Calculated properties

TiHfC₂ (#123)
functional: MACE-MPA-0 (machine-learned potential)
shear modulus (Hill average): 191.0 GPa
Young's modulus (Hill average): 454.7 GPa
elastic constant C11: 498.3 GPa
elastic constant C12: 147.0 GPa
elastic constant C13: 94.39 GPa
elastic constant C33: 535.7 GPa

ZnHg₂Te₃ (#44)
functional: PET-OMat-S (machine-learned potential)
shear modulus (Hill average): 15.74 GPa
Young's modulus (Hill average): 41.05 GPa
Poisson's ratio (Hill average): 0.304

PbGe₅ (#12)
functional: PET-OMat-S (machine-learned potential)
shear modulus (Hill average): 26.43 GPa
Young's modulus (Hill average): 66.64 GPa

AgYCaGe (#12)
functional: MACE-MPA-0 (machine-learned potential)
shear modulus (Hill average): 23.50 GPa
Young's modulus (Hill average): 61.32 GPa